1. Rb5US6 (space group C2/m): HSE06 hybrid DFT maximum magnitude of the atomic-sphere moment μ(U) 0.27 Bohr magnetons, maximum magnitude of the atomic-sphere moment μ(S) 0.23 Bohr magnetons
2. Hf3NiPd2GaAl2 (space group Amm2): r2SCAN meta-GGA ⟨q_Bader⟩(Hf) 1.64 e, ⟨q_Bader⟩(Ni) -2.39 e, ⟨q_Bader⟩(Pd) -2.26 e, ⟨q_Bader⟩(Ga) -0.34 e, ⟨q_Bader⟩(Al) 1.17 e
3. tetragonal Au2ZnGa (space group P4/mmm, no. 123): r2SCAN meta-GGA V_zz at the Zn nucleus -0.03 ×10²¹ V/m², V_zz at the Ga nucleus -3.10 ×10²¹ V/m², electric field gradient asymmetry η at the gallium nucleus 0.00, magnitude of C_Q(Ga) 12.8 MHz, maximum gallium nuclear quadrupole resonance (NQR) frequency 6.42 MHz
4. orthorhombic Ca3MgIn2 (space group Cmmm, no. 65): r2SCAN meta-GGA average atomic basin volume of calcium from Bader analysis 16.3 Å^3, average atomic basin volume of magnesium from Bader analysis 32.7 Å^3, average atomic basin volume of indium from Bader analysis 46.1 Å^3
5. hexagonal DyTa7O19 (space group P-6c2, no. 188): r2SCAN meta-GGA average atomic basin volume of dysprosium from Bader analysis 14.5 Å^3, average atomic basin volume of tantalum from Bader analysis 8.9 Å^3, average atomic basin volume of oxygen from Bader analysis 13.1 Å^3
6. orthorhombic Mg2CuAu3 (space group Cmmm, no. 65): r2SCAN meta-GGA cell volume per atom 16 Å³/atom
7. Pb5MnSb2O11 (space group Cmcm): r2SCAN+U shifted to the HSE06 gap zero-frequency electronic refractive index 2.29, optical dielectric constant 5.23, refractive index at a wavelength of 589 nm 2.39, Δn(λ → ∞) 0.043, birefringence at 589 nm 0.056, direct absorption edge (α = 1 μm⁻¹) 3.07 eV
8. monoclinic Np2O4F (space group C2/m, no. 12): r2SCAN+U partial DOS of Np 6d states at E_F per eV and Np atom 0.012, partial DOS of Np 5f states at E_F per eV and Np atom 0.36, partial DOS of O 2p states at E_F per eV and O atom 0.060, partial DOS of F 2p states at E_F per eV and F atom 0.006
9. trigonal BiSF (space group P3m1, no. 156): r2SCAN+rVV10 m_h* (ab plane) 0.92 mₑ, effective hole mass along the crystallographic c axis 1.2 mₑ
10. tetragonal FeCoZn2 (space group P4mm, no. 99): r2SCAN meta-GGA (remark: metallic, and in good metals electrons carry most of the heat) B/G 2.00, longitudinal speed of sound 5.23 km s⁻¹, shear-wave speed c_s 2.87 km s⁻¹, mean sound velocity v_m 3.20 km s⁻¹, Debye temperature (Θ_D) 410 K, minimum lattice thermal conductivity 1.1 W/m-K
11. tetragonal Nb2S (space group P4/nmm, no. 129): r2SCAN+rVV10 4d-projected electron count per Nb site in the occupied bands 4.2, normalized first moment of the occupied Nb 4d projected density of states about E_F -2.45 eV, 3p-projected electron count per S site in the occupied bands 4.4, normalized first moment of the occupied S 3p projected density of states about E_F -5.41 eV
12. orthorhombic Mn3Fe5 (space group Cmmm, no. 65): r2SCAN meta-GGA elastic stiffness C44 101 GPa, elastic stiffness C55 126 GPa, elastic stiffness C66 29.7 GPa
13. orthorhombic La2RuAg (space group Amm2, no. 38): r2SCAN meta-GGA reflectivity for light of wavelength 450 nm 52 %, reflectivity for light of wavelength 550 nm 55 %, reflectivity for light of wavelength 633 nm 56 %, reflectivity for light of wavelength 650 nm 56 %
14. monoclinic C12H16N2O4Se (space group C2, no. 5): r2SCAN+rVV10 ⟨q_Bader⟩(C) 0.02 e, ⟨q_Bader⟩(H) 0.24 e, ⟨q_Bader⟩(O) -1.15 e, ⟨q_Bader⟩(N) -1.22 e, ⟨q_Bader⟩(Se) 2.95 e
15. tetragonal MgTa2Ru3 (space group P4/mmm, no. 123): r2SCAN meta-GGA L* value 79, color coordinate a* -1, b* coordinate in CIELAB colour space 0.00, chroma in the CIE L*a*b* colour space 1
16. orthorhombic FrNiCoF6 (space group Imma, no. 74): r2SCAN+U hole effective density of states (Nv) at 300 K 6.2e+19 cm⁻³, valence-band separation E_v1 − E_v2 within the VBM spin channel 0.55 eV, energy separation between the spin-up and spin-down valence-band maxima 0.13 eV
17. monoclinic C8H6MoO3 (space group P2_1/c, no. 14): r2SCAN+rVV10 shifted to the HSE06 gap zero-frequency electronic refractive index 1.91, optical dielectric constant 3.65, refractive index at a wavelength of 589 nm 1.97, Δn(λ → ∞) 0.096, birefringence at 589 nm 0.117, Abbe value 20
18. monoclinic RbCr3Te5 (space group C2/m, no. 12): r2SCAN+rVV10 nearest-neighbour bond length d(Cr–Te) 2.69 angstrom, nearest-neighbour bond length d(Rb–Te) 3.64 angstrom
19. orthorhombic BaAu5Ge2 (space group Immm, no. 71): r2SCAN meta-GGA V_zz at the Ba nucleus -3.62 ×10²¹ V/m², electric field gradient asymmetry η at the barium nucleus 0.96, magnitude of C_Q(Ba) 20.6 MHz, maximum barium nuclear quadrupole resonance (NQR) frequency 11.8 MHz, V_zz at the Ge nucleus 9.79 ×10²¹ V/m², electric field gradient asymmetry η at the germanium nucleus 0.71
20. rhombohedral La2Al2Se (space group R-3m, no. 166): r2SCAN+rVV10 5d-projected electron count per La site in the occupied bands 2.1, normalized first moment of the occupied La 5d projected density of states about E_F -2.31 eV, 4f-projected electron count per La site in the occupied bands 0.1, normalized first moment of the occupied La 4f projected density of states about E_F -2.04 eV, 3p-projected electron count per Al site in the occupied bands 2.3, normalized first moment of the occupied Al 3p projected density of states about E_F -2.15 eV
21. VMn3Ir4 (space group Pmmm): r2SCAN meta-GGA electronic density of states N(E_F) with SO coupling 0.53 per eV per atom, cohesive energy with SOC 5.48 eV atom⁻¹
22. monoclinic Ba3Ga2Ge2 (space group C2/m, no. 12): r2SCAN meta-GGA imaginary dielectric function ε_2 (interband only) at 3 eV 13, imaginary dielectric function ε_2 (interband only) at 5 eV 6.2
23. tetragonal Ca2Pd4CuGa3 (space group P-4m2, no. 115): r2SCAN meta-GGA imaginary dielectric function ε_2 (interband only) at 3 eV 7.2, imaginary dielectric function ε_2 (interband only) at 5 eV 5.1
24. triclinic Ca2MnTaO6 (space group P-1, no. 2): r2SCAN with spin–orbit coupling magnetocrystalline anisotropy coefficient 1.32 MJ/m³, magneto-crystalline anisotropy energy E_MCA 0.97 meV per magnetic atom